Calculated properties

We ran RPBE on r²SCAN geometries on a $\mathrm{Sc_{Si}}$ center in TaSi$_2$ (tantalum disilicide) in P6$_2$22 (remark: not checked against measurements) and found that its dissolution energy of Sc with elemental bulk Sc and Si as reference states is 1.32 eV.
We ran LAK on r²SCAN geometries on a Zn atom (bonded to 4 O; 3.92 Å from the defect) at an O vacancy (charge 0; the missing O was bonded to 1 Ga and 3 Zn; nearest metals Zn at 1.4 Å, Ga at 1.7 Å, Zn at 2.5 Å, Zn at 2.7 Å and Zn at 2.8 Å) in amorphous Ga-Zn-O with Ga:Zn = 1:2 (remark: such values missed their lab check; a learned potential made the glass) and found that its QCC C_Q for Zn-67 is 30.7 MHz.
When the $\mathrm{W_{Hf}}$-$\mathrm{Si_{Hf}}$ associate in monoclinic hafnium(IV) oxide in P2$_1$/c (lowest-energy configuration for each charge state) is calculated with DD-r²SCAN (remark: the supercell may bias an open shell's anisotropy; not checked against measurements), the strain derivative of the defect formation energy, dE_f/dε, for biaxial tension in the (001) plane, q = +1, E$_F$ at the VBM is 178 meV/% and the first derivative of the defect formation energy with respect to tensile strain, [100] uniaxial stress, q = +1, Fermi level pinned at the top of the valence band is 23 meV/%.
We ran r2SCAN on the $\mathrm{H_{i}}$-$\mathrm{S_{P}}$ associate in GaP (gallium monophosphide) (charge 0, C3v symmetry, local vibrational mode: the 3rd highest of 3 found about its light atoms, 2-fold degenerate, in a phonon gap) (remark: its lab check passed, but had no case like this) and found that its harmonic wavenumber ν̃ is 300 cm^-1, its harmonic vibrational frequency (64-site supercell, single k-point) is 299 cm^-1 and its harmonic frequency with ³⁴S substituted for the defect's ³²S is 293 cm^-1.